DFT results

We ran PBEsol ΔSCF on r2SCAN+rVV10 geometries on a surface Rh atom (bonded to H and 9 Rh, and to C of the adsorbate; level with the adsorbate-free surface's top heavy atom) beside intact adsorbed Ta(NMe2)5 on uncovered (111) face of rhodium (surface coverage 1.01 nm⁻²) (remark: its lab check passed, but had no case like this; at best metastable, as a reacted form is lower) and found that its EB(Rh 3d5/2) (EF = 0, calibrated to one experimental line) is 306.91 eV and its Rh 3d5/2 BE shift from the substrate signal is -0.31 eV.